DFT results

B substituting for C, plus added H, near the SiO2/4H-SiC(11-20) interface, depth 2.2 Å in 4H-SiC, interface 1
functional: hybrid DFT (HSE06)
remark: one site in one model; one charge is only metastable; this method missed its lab check
(0/-1) charge transition level above the VBM of 4H-SiC: 3.14 eV

interstitial O near the interface of Al2O3 on 4H-SiC(0001), 5.0 Å into the 4H-SiC from interface 2, the C face, (000-1), of 4H-SiC against Al2O3, bonded to 1 C + 2 Si at charge +2, bonded to 3 Si at charge -2
functional: DFT (r2SCAN)
remark: one site in one model; involves a charge that breaks a bond of the interface's own; the same calculation in HSE06 missed its lab check
(0/-1) charge transition level above the VBM of 4H-SiC: 1.97 eV